Calculated properties

Within RPBE//r²SCAN+rVV10, the etch reaction TiO2(s) + 4 iPrOH(g) → Ti(OiPr)4(g) + 2 H2O(g) of bulk solid phase of TiO2 [P42/mnm] (remark: only r2SCAN+rVV10 has a lab check's verdict) is found to have an overall reaction energy per atom removed of 0.17 eV. Within transition-state theory on r²SCAN+rVV10, the reaction AlMe2* → AlMe* + Me* (further dissociation; following AlMe3 → AlMe2* + Me*; the grafted Al is bonded to four Ta of the surface) on bare Ta(110) surface (cell cross-section 1.23 nm² parallel to the surface) (remark: not checked against measurements) is found to have a log10 of the rate constant of crossing the barrier in s⁻¹ (from the start of the path, 100 °C) of 12.0. Within DFT-HSE06, the scandium–silicon complex (Sc_Hf–Si_Hf) in ZrHfO4 [Pc] (polar orthorhombic phase, Hf and Zr in alternate (001) planes, charge 0, spin 1/2, about C1 symmetry, nucleus: Zr with 7 O at 2.04 to 2.34 Å, 3.53 Å from the atom with the most spin) (remark: a lower, rearranged state exists; the isotropic part is numerically unsure by about 3 MHz; the isotropic part lacks core polarization) is found to have a principal ⁹¹Zr hyperfine value (smallest in size) of 2.94 MHz, a principal ⁹¹Zr hyperfine value (middle in size) of 3.32 MHz and a principal ⁹¹Zr hyperfine value (largest in size) of 3.66 MHz. In2O3:F (Ia-3, [F] = 4.8×10²⁰ cm⁻³, 1.04% of O sites) (periodic dopants in the neutral charge state, lattice vectors of the r2SCAN-relaxed undoped host, spin-orbit effects omitted) was studied in DFT-r2SCAN (remark: not checked against measurements), where its Fermi level above the conduction band edge (undoped host with as many electrons in rigid bands) equals 0.845 eV and its density of states at the Fermi level (undoped host with as many electrons in rigid bands) equals 1.1e+21 per eV per cm³. Within HSE06 ΔSCF on r²SCAN geometries, the nitrogen–silicon complex (N_Ge–Si_Ge) in Ge-I (at the measured lattice, charge +1, atom: Si with 1 N at 1.91 Å and 3 Ge at 2.47 Å, part of the defect) (remark: such values missed their lab check; one k-point can split like atoms by about 0.3 eV; the frozen core may make Si's shifts 10 to 20% too large) is found to have a core-level Si 2p binding-energy shift (relative to Si on Ge's site at charge 0) of 1.08 eV. Within ωB97M-V//r²SCAN+rVV10, the ligand transfer F* + SiHCl(CH3)2 → Cl* + SiHF(CH3)2, which hands Cl to a top Pb atom (originally bonded to 7 F) on β-PbF2(111) surface (simulation cell with a 1.35 nm² cross-section parallel to the surface) (remark: not checked against measurements; may include a rearrangement of the surface; other bonds change too) is found to have a reaction energy (from the most strongly bound state found to the separated products) of 0.62 eV. the exchange reaction WH2F4(g) + AlH3(g) → WH3F3(g) + AlH2F(g) was studied in PBE0-D3(BJ)//ωB97X-D3(BJ) (remark: not checked against measurements), where its reaction enthalpy at 298 K equals -98.5 kJ/mol. Within DFT-r2SCAN, a Ga atom (bonded to 5 O; 2.46 Å from the defect) at an O vacancy holding one H (charge +1; as H on metal; the missing O was bonded to 2 In and 2 Ga; nearest metals Ga at 2.0 Å, In at 2.0 Å, In at 2.2 Å, Ga at 2.5 Å and Ga at 3.7 Å) in In-Ga-O in the amorphous phase (In:Ga at. ratio 2:1) (remark: such values missed their lab check; a learned potential made the glass) is found to have a quadrupole coupling C_Q of ⁷¹Ga of 18.6 MHz and a field-gradient asymmetry η of 0.31. Within RPBE on rescaled r²SCAN geometries, a free-standing 0.92 nm diameter [100] nanowire of HfSi2 [Cmcm] (15 atoms per repeat, as Hf5Si10) (remark: partly reconstructed from the ideal cut; its moments gain little, and may vanish with more k-points) is found to have a density of states at the Fermi level of 0.492 states/(eV atom). The band of the bend of OH bonded to two Al (the 4th highest in wavenumber of 4 such; one mode per cell) at the reacting site after the step O-H* + MoCl5 → O-MoCl4* + HCl on surface-hydroxylated α-Al2O3(0001) with bridge-bonded OH at an areal density of 15.3 nm⁻² (cell covering 1.4 square nanometres) was studied in DFT-PBEsol (remark: such values missed their lab check in r2SCAN+rVV10; the product may have lower forms), where its harmonic wavenumber equals 822 cm-1. Within DFT-PBEsol, antipolar orthorhombic (Pbca) Hf0.5Zr0.5O2 with S on 6.25% of the anion sites (stress-free, one quasi-random Hf16Zr16O60S4 cell) (remark: not checked against measurements) is found to have an energy relative to the polar Pca21 phase of -13.1 meV per formula unit. Yttrium diffusing by the vacancy mechanism in AlTi2C [P6_3/mmc] (on the Al sublattice, in a pair with one Al vacancy) was studied in DFT-r2SCAN, where its Bader charge of Y (in the lowest state) equals 0.76 e, its magnetic moment of Y (in the lowest state) equals 0 μB, its relaxation volume (in the lowest state) equals 9.0 Å³, its shortest Y-Ti distance (in the lowest state) equals 2.95 Å and its shortest Y-Al distance (in the lowest state) equals 3.13 Å. Within PW6B95-D3(BJ)//ωB97X-D3(BJ), the gas-phase ligand exchange Ti(CH3)CpCl2 + Al(CH3)3 → Ti(CH3)2CpCl + Al(CH3)2Cl (remark: not checked against measurements) is found to have a transition-state enthalpy at 298 K (relative to the separated reactants, singlet path, step 1 of 2) of -33.9 kJ/mol. Within RPBE at r²SCAN's lattice, the aluminum–hydrogen complex (Al_La–H_i) in hexagonal La2O3 (charge -1, Cs symmetry, local vibrational mode: the highest of 7) is found to have a harmonic wavenumber (70-site cell, one k-point) of 1036 cm-1. A carbon-on-oxygen substitution in monoclinic ZrO2 (O site with 3 Zr ligands, mean bond length 2.09 Å, net spin moment 0 μB when the charge is +6 and 1 μB when it is +5) was studied in DFT-r2SCAN (remark: it has rearranged away from the named sites; one charge is never the lowest (negative U); an unsure charge correction; from an extrapolated curve; such values missed their lab check), where its relaxation energy (charge +5, from the geometry of charge +6) equals 1.43 eV and its Huang Rhys factor (charge +5, from the geometry of charge +6) equals 26. Within LAK on r²SCAN geometries, a Ga atom (bonded to 4 O; 2.47 Å from the defect) at interstitial H (charge -1; as a hydroxyl; nearest metals Ga at 2.5 Å, Zn at 2.5 Å, Ga at 2.6 Å, Ga at 2.7 Å and Ga at 2.9 Å) in Ga-Zn-O in the amorphous phase (Ga:Zn at. ratio 5:1) (remark: such values missed their lab check; a learned potential made the glass; metals trap two of the electrons) is found to have a quadrupole coupling C_Q of ⁷¹Ga of -26.5 MHz.